Calculated properties

DFT-PBE run on orthorhombic KSn (Cmcm) (remark: doubtful) finished: average electron speed at the Fermi level = 4.410 10⁵ m/s
DFT-PBEsol run on W2AlN (P63/mmc) (remark: without LO-TO splitting) finished: ω_max(Γ) = 611 cm⁻¹
DFT-PBEsol run on InGaP2 (P3m1), +1.2% uniaxial strain along [0001] finished: bulk elastic modulus = 71 GPa
PET-OMat-S (machine-learned potential) run on TiWC (P3m1) finished: bulk elastic modulus = 223 GPa